Calculated properties

Compound; Space group; Functional; Computed VBM–CBM gap [eV]
Cs2Sn2O3; I213; hybrid DFT (HSE06); 2.14
VSnSrF6; P-31c, No. 163; hybrid DFT (HSE06); 2.36
V4Mn3Ru; Pmmm; DFT (r2SCAN); 0.00
VPuKO5; C2/c, No. 15; DFT (r2SCAN); 0.86